With HISS, we obtain for the O interstitial near the SiO2/4H-SiC(11-20) interface (z = 1.0 Å into a-SiO2 (z = 0 at interface 2), nearest bonded atoms 2 Si at q = +2 and 2 Si at q = -2) (remark: one site in one model; includes a wider rearrangement of the stack; its rebonding leaves an atom further out short of a bond; the defect moves or rebonds away from this site; its depth differs with its charge; the same calculation in HSE06 missed its lab check) a U_eff (q = 0) of 1.27 eV.
With HSE06, we obtain for an O vacancy near the interface of amorphous La2O3 on amorphous SiO2 (2.2 Å into the amorphous La2O3 from interface 2, at a site bonded to 4 La) (remark: one site in one model; a nearby site is lower; a lower state of another sort isn't counted; not converged with the cell's size; a lower structure may be missing; this method missed its lab check) a U_eff (q = +1) of 0.14 eV.
With HSE06, we obtain for an interface-adjacent O vacancy for o-HfO2(100) on a-SiO2 (site 4.5 Å deep in the orthorhombic HfO2 layer from interface 2, bound to 3 Hf atoms) (remark: one site in one model; this method missed its lab check) a U_eff (q = +1) of 0.50 eV, a U_eff (q = 0) of 1.30 eV and a U_eff (q = -1) of -0.01 eV.
Calculations on interstitial O near the interface of amorphous HfO2 on amorphous InGa3Zn2O8 (3.4 Å into the amorphous HfO2 from interface 2, bonded to 2 Hf + 1 O at charge +2, bonded to 3 Hf at charge -2) with TASK (remark: one site in one model; includes a wider rearrangement of the stack; not converged with the cell's size; the same calculation in HSE06 missed its lab check) yield a U_eff (q = +1) of 1.03 eV.